C2 Nb1 Ta2 W1 [P3m1, #156]; PBEsol; DOS within ~0.2 eV of E_F: 0.320 states/eV per atom; modulus of rigidity (Hill average): 148.5 GPa; Young's modulus E in the Hill approximation: 377.8 GPa; elastic constant C11: 498.8 GPa; elastic constant C12: 162.4 GPa; elastic constant C13: 164.3 GPa
Ti2IrSi2 [C2/m], (010) surface, 5.8 Å film; r2SCAN; DOS within ~0.2 eV of E_F: 1.000 states/eV per atom
Au1 Ti1 Zn2, (110) thin film, thickness ~9 Å, Ag replacing the outermost Zn atoms; vdW-DF2; DOS within ~0.2 eV of E_F: 0.636 states/eV per atom; near-E_F spin polarization: 12.64 %; largest local magnetic moment (spin contribution): 0.597 Bohr magnetons
Pb8 S5 Se1 Te2 [P2/m, #10], neutral lead-on-sulfur antisite defect (site 3 of 3), relative to the pure elements, supercell of 32 atoms; r²SCAN+SOC (remark: doubtful: it includes the strain energy of another functional's geometry); formation enthalpy: 2.4 eV